Calculated properties

Ta3TiC3Si (Cm), (010) surface, 6.1 Å film by PET-OMat-S (machine-learned potential) → surface energy σ 2.40 J m⁻²
indium aluminum phosphide In2Al3P5 (R3m), (11-20) face, t_film = 8.0 Å by r2SCAN meta-GGA → surface energy σ 0.83 J m⁻²
intermetallic RuCo2Ni3Al6 (1 0 0) (P2/m), t_film = 6.0 Å by CHGNet 0.3.0 (machine-learned potential) → surface energy σ 1.23 J m⁻²
Y2Au (Pnma), (010) surface, 14.7 Å film by r2SCAN meta-GGA → surface energy σ 1.18 J m⁻²
intermetallic Sc2Zn2Sn (1 0 0) (P4/mbm), t_film = 10.2 Å by GGA-PBEsol → surface energy σ 1.34 J m⁻²
cadmium zinc oxide CdZnO2 (Pna21), (0 1 0) face, t_film = 10.3 Å by r2SCAN meta-GGA → surface energy σ 1.03 J m⁻²
tantalum niobium indium selenide Ta2NbIn2Se6 (R32), (10-11) face, t_film = 15.2 Å by r2SCAN meta-GGA → surface energy σ 0.83 J m⁻²
gallium aluminum phosphide GaAl2P3 (C2221), (1 1 0) face, t_film = 10.4 Å by GGA-PBEsol → surface energy σ 1.55 J m⁻²
H2PbAlO2F3 (P-1), (010) surface, 11.6 Å film by SevenNet-l3i5 (machine-learned potential) → surface energy σ 0.46 J m⁻²
PdAu2Sn2Sb2 (C2/m), (110) surface, 11.9 Å film by r2SCAN meta-GGA → surface energy σ 0.64 J m⁻²
nickel zinc germanide Ni6Zn2Ge (P-62m), (10-10) face, t_film = 17.6 Å by r2SCAN meta-GGA → surface energy σ 1.93 J m⁻²
intermetallic TaCoCuAl (1 1 0) (F-43m), t_film = 6.3 Å by optB86b-vdW (remark: doubtful: it includes the strain energy of another functional's geometry) → surface energy σ 2.33 J m⁻²